Calculated properties

Compound  Symmetry  System  Method  Remark  Result
6R-CaSi2  R-3m  r2SCAN structure  DFT (PBEsol)  -  Fermi velocity averaged over the Fermi surface 6.49 ×10⁵ m/s
Ge(100)-(2×1) with one H on each dimer atom and adsorbed Cl2  -  coverage 0.78 per nm², reacted: split into 2 × Cl (on Ge), 1 Cl-Cl bond opened  rev-vdW-DF2//r2SCAN+rVV10  not checked against measurements; other products may be lower  energy change on reactive adsorption of the gas-phase molecule (negative if exothermic) -2.87 eV
bare Ir(111) surface  -  inhibitor layer of aniline (bound by aniline → aniline*), 1.59 nm² cell, 0.6 molecules per nm²  r2SCAN+rVV10  -  surface coverage θ from the molecules' van der Waals radii 0.25; largest opening diameter 8.2 Å; mean top-atom height of the adsorbed molecules above the surface 2.8 Å
a-SiO2 (4.1 OH/nm²)  -  reaction O-[C3H9Si]* + TaCl5 → O-TaCl4* + [C3H9Si]Cl at a full inhibitor layer of (dimethylamino)trimethylsilane (bound by SiMe3(NMe2) + H* → SiC3H9* + C2H7N; 2.8 per nm²), 1.45 nm² cell  r2SCAN+rVV10  not checked against measurements; an unconfirmed saddle; one patch of a glass that a learned potential made; the slab has a lower form  transition-state energy relative to the separated reactants 1.06 eV; barrier height measured from the adsorbed state 1.59 eV
CHNH2* → CHNH* + H* on Al/Sc-terminated Al3Sc(111)  -  -  harmonic transition-state theory on r2SCAN+rVV10//rev-vdW-DF2  the same calculation in rev-vdW-DF2 missed its lab check on barriers  log10 of the forward rate constant in s⁻¹ at 200 °C 1.7; log10 of the forward rate constant in s⁻¹ at 300 °C 3.7; log10 of the forward rate constant in s⁻¹ at 400 °C 5.2; log₁₀(k_−1/s⁻¹), reverse step, per site with θ = 1 for each reacting adsorbate, T = 300 °C 0.6
clean TiN(100)  -  reaction [C5H7O2]* + RuCp2 → C5H5* + [C5H7O2]Ru(C5H5)* (RuCp2 = bis(cyclopentadienyl)ruthenium) at a full inhibitor layer of acetylacetone (enol) (bound by Hacac → C5H7O2* + ½ H2; 3.4 per nm²), 1.78 nm² cell  rev-vdW-DF2//r2SCAN+rVV10  not checked against measurements; from a constrained structure, not a true saddle  transition-state energy relative to the separated reactants 5.67 eV; barrier height measured from the adsorbed state 6.18 eV
1T-hafnium disulfide  P-3m1, #164  N dopant on a S site (N(S))  r2SCAN+rVV10  -  Bader charge on N for defect charge state q = -1 -1.63 e
cubic magnesium oxide  Fm-3m, #225  brittle cleavage parallel to the (211) crystallographic plane, cut between atomic planes 0.86 Å apart, with Mg and O outermost on both sides  r2SCAN meta-GGA  -  rigid decohesion energy at an opening of 1.05 Å 4.134 J/m2; rigid decohesion energy at an opening of 1.4 Å 5.568 J/m2; rigid decohesion energy at an opening of 1.9 Å 7.074 J/m2; rigid decohesion energy at an opening of 2.6 Å 8.165 J/m2; rigid decohesion energy at an opening of 3.6 Å 8.597 J/m2; unrelaxed W_sep at large separation 8.761 J/m2